According to r2SCAN with semicore states, a Zn atom (bonded to 4 O at 1.92 to 2.05 Å) in low-density a-InGaZnO4 model with ρ = 4.75 g·cm⁻³ (defect-free, melt-quenched sample 2) (remark: such values missed their lab check; a learned potential made the glass) has a ⁶⁷Zn quadrupolar coupling constant C_Q of 19.8 MHz.
According to r²SCAN, a Zn atom (neighbours O at 1.98, 2.00 and 2.06 Å; H at 1.67 Å; nearest metal Zn at 2.88 Å; 1.67 Å from the defect) at an O vacancy holding one H (charge -1; as H on metal; the missing O was bonded to 1 Ga and 2 Zn; nearest metals Zn at 1.8 Å, Zn at 2.1 Å, Zn at 2.7 Å, Zn at 2.7 Å and Ga at 2.9 Å) in amorphous GaZnO_x (Ga/Zn = 1/5) (remark: such values missed their lab check; a learned potential made the glass; metals trap two of the electrons, and in HSE06 such forms are almost never as stable as charge +1) has a ⁶⁷Zn quadrupolar coupling constant C_Q of 10.8 MHz and an asymmetry parameter η of the electric field gradient tensor of 0.63.
At the r2SCAN with semicore states level, a Zn atom (bonded to 4 O at 1.88 to 2.09 Å) in amorphous In-Ga-Zn oxide (In:Ga:Zn = 1:3:2) (defect-free, quenched sample 2) (remark: such values missed their lab check; a learned potential made the glass; the sign means little, as η is near 1) shows a ⁶⁷Zn quadrupolar coupling constant C_Q of 24.2 MHz.
At the HSE06 on r2SCAN geometries level, a Zn atom (bonded to 4 O; 2.86 Å from the defect) at an O vacancy holding two H (charge 0; as two H on metals; the missing O was bonded to 4 In and 1 Zn; nearest metals Zn at 1.7 Å, In at 2.4 Å, In at 2.6 Å, In at 2.7 Å and In at 2.7 Å) in amorphous InZnO_x (In/Zn = 5/1) (remark: such values missed their lab check; a learned potential made the glass) shows a ⁶⁷Zn quadrupolar coupling constant C_Q of -22.1 MHz.